Computed values

PBEsol predicts that ZnSiN2 (space group R3m, No. 160) (-1.5% uniaxial strain along [11-20]) has an energy relative to the unstrained cell of 1.998 meV/atom and a uniaxial stress, positive in tension of -4.012 GPa.
PET-OMat-S (machine-learned potential) gives an isolated sheet of VSn2PtS8 (-0.8% biaxial strain in its plane) an energy relative to the unstrained cell of 1.260 meV/atom and a mean in-plane stress, positive in tension of -0.682 N/m.
r2SCAN predicts that ordered In0.75Ga0.25P (space group Cm, No. 8) (+1% uniaxial strain along [001], other dimensions held) has an energy relative to the unstrained cell of 0.915 meV/atom and a uniaxial stress, positive in tension of 1.253 GPa.
GFN1-xTB (tight binding) gives ordered Ge0.3125Si0.6875 (space group Pm, No. 6) (+1% biaxial strain in the (010) plane) an energy relative to the unstrained cell of 2.254 meV/atom and a mean in-plane stress, positive in tension of 1.567 GPa.
PBEsol predicts that ordered Na0.75Li0.25S (space group P-6m2, No. 187) (-2% uniaxial strain along [0001]) has an energy relative to the unstrained cell of 1.377 meV/atom and a uniaxial stress, positive in tension of -1.024 GPa.
PET-OMat-S (machine-learned potential) gives Sb2FeGaO6 (space group R3) (-1% biaxial strain in the (0001) plane) an energy relative to the unstrained cell of 1.972 meV/atom and a mean in-plane stress, positive in tension of -2.425 GPa.
MACE-MPA-0 (machine-learned potential) gives Ti3Nb2Ru5 (space group P2/m, No. 10) (+1.6% uniaxial strain along [100]) an energy relative to the unstrained cell of 2.243 meV/atom and a uniaxial stress, positive in tension of 2.912 GPa.
PBEsol predicts that Sn5SiGe6 (space group P3m1, No. 156) (-1% biaxial strain in the (11-20) plane) (remark: doubtful) has an energy relative to the unstrained cell of 2.254 meV/atom.
PBE predicts that ordered LiTa0.5Nb0.5O3 (space group R3, No. 146) (+3.6% biaxial strain in the (0001) plane, other dimensions held) has an energy relative to the unstrained cell of 18.09 meV/atom and a mean in-plane stress, positive in tension of 6.915 GPa.
PET-MAD-S 1.6+D3(BJ) (machine-learned potential) predicts that SnSi6C7 (space group R3m, No. 160) (-1.5% uniaxial strain along [0001]) has an energy relative to the unstrained cell of 3.753 meV/atom and a uniaxial stress, positive in tension of -7.322 GPa.
r2SCAN predicts that ordered PbS0.875Se0.125 (space group P2/m, No. 10) (+0.75% biaxial strain in the (001) plane) has an energy relative to the unstrained cell of 0.747 meV/atom and a mean in-plane stress, positive in tension of 0.614 GPa.
GFN1-xTB (tight binding) predicts that In2GaP2As (space group P3m1, No. 156) (+2% biaxial strain in the (10-10) plane) has an energy relative to the unstrained cell of 6.743 meV/atom and a mean in-plane stress, positive in tension of 2.137 GPa.